{"compound": "MgAg2SiSe4", "space_group": "I-42m", "system": "+1.5% uniaxial strain along [001]", "method": "LDA", "calculated E_g^dir [eV]": 0.572}
{"compound": "MgHfAg4", "space_group": "Cmmm", "system": "at 3 GPa", "method": "r²SCAN", "lowest zone-center optical phonon frequency (negative if imaginary) [cm-1]": 30.97}
{"compound": "KNa2Bi", "space_group": "Fm-3m", "system": "constrained to the KNa2Sb lattice", "method": "GGA-PBEsol", "longitudinal wave speed c_L in a polycrystal [km/s]": 3.158, "S-wave velocity of the polycrystalline material [km/s]": 1.869, "elastic Debye temperature θ_D [K]": 202.0}
{"compound": "BaPb2SnTe4", "space_group": "P4/mmm", "method": "r²SCAN", "atomic volume [Å³/atom]": 37}
{"compound": "AlTe (aluminium monotelluride)", "space_group": "Fm-3m", "system": "-1.5% axial strain in the [001] direction", "method": "PET-OMAD-S (machine-learned potential)", "remark": "without LO-TO splitting", "highest optical phonon frequency at Γ [cm-1]": 193}
{"compound": "alpha-gallium sesquioxide", "system": "+3% (10-10) biaxial strain, out-of-plane dimension fixed", "method": "HSEsol", "calculated E_g [eV]": 3.7, "observed": "unstrained Ga2O3 (α, corundum, R-3c): band gap 5.1 eV"}
{"compound": "Nb9Fe2Ru", "space_group": "C2/m", "system": "under biaxial strain of -1% in the (001) plane", "method": "GGA-PBEsol", "lowest zone-center optical phonon frequency (negative if imaginary) [cm-1]": 104.8}
{"compound": "InAlTe3", "space_group": "P21/m", "system": "+1.2% shear strain between [010] and [001]", "method": "LDA", "calculated E_g^dir [eV]": 0.575}
{"compound": "CsRbTeF6", "space_group": "P3", "method": "GGA-PBEsol", "remark": "doubtful: two programs disagree under PBEsol", "effective mass of electrons [m₀]": 4.97}
{"compound": "Ti2GaB6", "space_group": "R-3m", "method": "vdW-DF-cx", "calculated E_g [eV]": 0.0}
{"compound": "ordered Ba0.5Sr0.5HfO3", "space_group": "R3", "method": "vdW-DF2", "frequency of the highest optical mode at Γ in the computed cell [cm-1]": 635.9}
{"compound": "Ba3Ca4O7", "space_group": "Immm", "method": "GGA-PBEsol", "ΔE_f [eV/atom]": -2.7}
{"compound": "Sc3FeO", "space_group": "Pm-3m", "system": "under biaxial strain of -1.5% in the (111) plane", "method": "r²SCAN", "atomic volume [Å³/atom]": 16}
{"compound": "Au2AgSb2Sn", "space_group": "P-4m2", "method": "GGA-PBEsol", "remark": "without LO-TO splitting", "highest optical phonon frequency at Γ [cm-1]": 143}
{"compound": "KNa5O2S", "space_group": "Cm", "method": "GGA-PBEsol", "remark": "doubtful", "low-frequency dielectric constant": 7}
{"compound": "CdBeSSe", "space_group": "Cm", "method": "r²SCAN", "low-frequency dielectric constant": 10}
{"compound": "CdGeTeO6", "space_group": "P312", "method": "MS0", "effective mass of electrons [m₀]": 0.27}
{"compound": "VNbP2", "space_group": "P-3m1", "method": "GGA-PBEsol", "bulk modulus K [GPa]": 191}
{"compound": "ScGaAlN3", "space_group": "I4mm", "system": "under biaxial strain of +4.5% in the (110) plane", "method": "rSCAN", "calculated E_g [eV]": 1.2}
{"compound": "CdAlAsSe", "space_group": "R3m", "system": "under biaxial strain of -3% in the (0001) plane", "method": "SCAN", "atomic volume [Å³/atom]": 24}
{"compound": "Pd4Se", "space_group": "P-42_1c", "system": "+3.6% uniaxial deformation along [001], cell otherwise fixed", "method": "GGA-PBEsol", "lowest zone-center optical phonon frequency (negative if imaginary) [cm-1]": 66.29}
{"compound": "ordered BeCdS0.5Te1.5", "space_group": "Pmm2", "method": "HISS", "bulk modulus K [GPa]": 57}
{"compound": "Na2HgSiSe4", "space_group": "I-42m", "method": "BLYP", "remark": "without LO-TO splitting", "highest optical phonon frequency at Γ [cm-1]": 369}
{"compound": "Sr4SbTe2Cl", "space_group": "I4/mmm", "method": "GLLB-SC", "directionally averaged hole effective mass (harmonic mean) [m₀]": 0.610}
{"compound": "SrYCuSe3", "space_group": "Cmcm", "method": "HSE", "calculated E_g^dir [eV]": 2.186}
{"compound": "Ta2HfW5", "space_group": "P-4m2", "method": "r²SCAN", "N(E) within ~0.2 eV of E_F [states/eV per atom]": 0.713}
{"compound": "Ti4Pt", "space_group": "R-3m", "method": "GGA-PBEsol", "elastic stiffness c33 [GPa]": 266.7, "elastic stiffness c44 [GPa]": 66.03, "Poisson's ratio (Voigt–Reuss–Hill average)": 0.318, "longitudinal wave speed c_L in a polycrystal [km/s]": 5.341, "S-wave velocity of the polycrystalline material [km/s]": 2.761, "elastic Debye temperature θ_D [K]": 368.4}
{"compound": "Cs2CaS2", "space_group": "Ibam", "method": "HSE", "ΔE_f [eV/atom]": -1.5}
{"compound": "SnCdSe2", "space_group": "Pmmn", "method": "optPBE-vdW", "remark": "doubtful: the gap is so narrow that the bands may be crossed or inverted", "calculated E_g^dir [eV]": 0.671}
{"compound": "Ni2AuAg", "space_group": "Fm-3m", "system": "constrained to the Ni2AuSn lattice", "method": "HSE", "net magnetic moment μ [μB/atom]": 0.4}
{"compound": "Nb3Cu2", "space_group": "I4/mmm", "method": "GGA-PBEsol", "ρ(300 K) [micro-ohm cm]": 19}
{"compound": "ordered Sn0.8Ge0.2S0.8Se1.2", "space_group": "P3m1", "method": "rVV10", "bulk modulus K [GPa]": 36}